{"compound": "iodine loss from adsorbed SiIN(CH₃)₂ (SiIN(CH₃)₂* → SiN(CH₃)₂* + I*) on the Si/Ti-terminated C54-TiSi₂(131) slab with bulk axes a < b < c", "method": "r²SCAN+rVV10//rev-vdW-DF2", "remark": "the same calculation in rev-vdW-DF2 missed its lab check; a bond is so stretched that an adsorbate may be little more than its pieces; the barrier may be far too high, as the path may not begin at the reactant's lowest pose; the path may not begin at the reactant's pose; the saddle is mainly another motion than the bond's breaking", "transition-state energy relative to the adsorbed reactant [eV]": 1.42}
{"compound": "cyclo[CCHCHCHCH]* → CHCHCHCHC* on W(110)", "method": "r²SCAN+rVV10//rev-vdW-DF2", "remark": "the same calculation in rev-vdW-DF2 missed its lab check", "transition-state energy relative to the adsorbed reactant [eV]": 0.45}
{"compound": "dissociation of adsorbed SiH₃OC(CH₃)(CHC(CH₃)(O)) into adsorbed acetylacetonate (acac) and adsorbed SiH₃ on the Co/Si-terminated (100) surface of CoSi", "system": "acac: acetylacetonate", "method": "optB88-vdW//rev-vdW-DF2", "remark": "the same calculation in rev-vdW-DF2 missed its lab check; a lower, chelated state may have been missed; it probably has a faster way to split", "transition-state energy relative to the adsorbed reactant [eV]": 1.15}
{"compound": "reaction RhCp(CO)* → Rh(CO)* + (Cp)* on Rh(111)", "method": "RPBE//rev-vdW-DF2", "remark": "DFT didn't follow the whole path", "transition-state energy relative to the adsorbed reactant [eV]": 0.36}
{"compound": "loss of one H atom from adsorbed CH₃CH to the Co/Si-terminated CoSi₂(110) surface, leaving CH₂CH* and H*", "method": "r²SCAN+rVV10//rev-vdW-DF2", "remark": "the same calculation in rev-vdW-DF2 missed its lab check", "transition-state energy relative to the adsorbed reactant [eV]": 0.44}
{"compound": "reaction chain-C6* → 2 CCC* on Al/Sc-terminated Al3Sc(111)", "system": "chain-C6: a chain of bare carbon atoms", "method": "r²SCAN+rVV10//rev-vdW-DF2", "remark": "the same calculation in rev-vdW-DF2 missed its lab check", "transition-state energy relative to the adsorbed reactant [eV]": 1.47}
{"compound": "loss of one H atom from adsorbed CH₃NH₂ to the Mo(111) surface, leaving CH₂NH₂* and H*", "method": "rev-vdW-DF2", "remark": "this method missed its lab check", "transition-state energy relative to the adsorbed reactant [eV]": 0.75, "apparent activation barrier, referenced to the gas-phase reactant [eV]": -0.51}
{"compound": "elementary step Pt(CH₃)₂(CO)₂* → Pt(CH₂)(CH₃)(CO)₂* + H* on the Si-terminated (011) surface of PtSi (axes b < a < c)", "method": "rev-vdW-DF2", "remark": "this method missed its lab check; the barrier may be too low, as DFT didn't follow the whole path; it probably has a faster way to split", "transition-state energy relative to the adsorbed reactant [eV]": 0.66, "apparent activation barrier, referenced to the gas-phase reactant [eV]": -0.69}
{"compound": "reaction SiHOCH(CH2N(CH3)2)(CH3)* → dmap* + SiH* on Ni/Si-terminated NiSi(010) (axes b < a < c)", "system": "dmap: 1-dimethylamino-2-propoxide", "method": "r²SCAN+rVV10//rev-vdW-DF2", "remark": "the same calculation in rev-vdW-DF2 missed its lab check", "transition-state energy relative to the adsorbed reactant [eV]": 0.06}
{"compound": "TiN(100), N/Ti-terminated: cyclo[CH₂CH₂CH₂CH₂CHCH]* → cyclo[CH₂CH₂CH₂CHCHCH]* + H*", "method": "r²SCAN+rVV10//rev-vdW-DF2", "remark": "the same calculation in rev-vdW-DF2 missed its lab check", "transition-state energy relative to the adsorbed reactant [eV]": 1.21, "apparent activation barrier, referenced to the gas-phase reactant [eV]": 0.41}
{"compound": "dissociation of adsorbed AlFI into AlF* and I* on Al-terminated Al₃Ti(110)", "method": "RPBE//rev-vdW-DF2", "remark": "the top lies below the separated reactants or products", "transition-state energy relative to the adsorbed reactant [eV]": 0.21}
{"compound": "(CH₃)₂NNH₂* → CH₃N(CH₂)NH₂* + H* on EtCp-precovered Ru(0001) (1.9 EtCp/nm²)", "system": "1.59 nm² cell", "method": "r²SCAN+rVV10//rev-vdW-DF2", "remark": "the same calculation in rev-vdW-DF2 missed its lab check on clean surfaces' barriers", "transition-state energy relative to the adsorbed reactant [eV]": 0.72}
{"compound": "reaction Co(tmeda)Cl2* → Co(CH3N(CH2)CH2CH2N(CH3)CH3)Cl2* + H* on Al/Co-terminated CoAl(110)", "system": "tmeda: tetramethylethylenediamine", "method": "RPBE//rev-vdW-DF2", "remark": "may include the slab's own magnetism", "transition-state energy relative to the adsorbed reactant [eV]": 1.29}
{"compound": "elementary step SiCl₃I* → SiCl₂I* + Cl* on the Ru/Si-terminated (110) surface of RuSi in the CsCl structure type", "method": "RPBE//rev-vdW-DF2", "remark": "only an estimate, as no saddle converged; the reactant is unbound in this method, so this means little", "transition-state energy relative to the adsorbed reactant [eV]": 0.58}
{"compound": "loss of one H atom from adsorbed CH₂CN to the Co(0001) surface, leaving CHCN* and H*", "method": "rev-vdW-DF2", "remark": "this method missed its lab check", "transition-state energy relative to the adsorbed reactant [eV]": 0.84}
{"compound": "the reaction Al(C2H5)Cl* → AlCl* + C2H5* on Al/Ir-terminated IrAl(110)", "method": "RPBE//rev-vdW-DF2", "transition-state energy relative to the adsorbed reactant [eV]": 0.70}